- H adatom on Cl-terminated Si(111) (one Cl per top-layer Si atom), adsorbate surface density 0.87 × 10¹⁸ m⁻²: r2SCAN+rVV10 (remark: at best metastable, as a reacted form is lower in r2SCAN+rVV10; a bond of the surface opens) shortest bond from adsorbate H to surface Si 1.50 Å
- NbH3Cp2 adsorbed on Si-terminated NbSi2(10-12) precovered with 4.9 I per nm², slab cell with a surface area of 2.05 nm²: rev-vdW-DF2 (remark: the surface itself rearranges) shortest bond from adsorbate H to surface Si 1.73 Å, longest Nb-C bond length within the adsorbate 2.41 Å, longest C-C bond length within the adsorbate 1.43 Å, longest Nb-H bond length within the adsorbate 1.95 Å